First-principles data

When the gas-phase reaction [SrBr2]2 → 2 SrBr2 is calculated with r²SCAN-D4//PBE0-D3(BJ) (remark: not checked against measurements), the enthalpy change of dissociation at 298 K is 220.7 kJ mol⁻¹.